DFT results

rutile GeO2, Fe_i | r2SCAN (remark: this charge state isn't settled) | d_min(Fe–O), q = +4 1.80 angstrom
YAG (Y3Al5O12) (Ia-3d), Fe on Y's site | r2SCAN | d_min(Fe–O), q = +1 1.96 angstrom | Δr(Fe) from the lattice site, q = +1 0.45 angstrom | d_min(Fe–O), q = 0 2.11 angstrom | Δr(Fe) from the lattice site, q = 0 0.39 angstrom | d_min(Fe–O), q = -2 2.17 angstrom | Δr(Fe) from the lattice site, q = -2 0.46 angstrom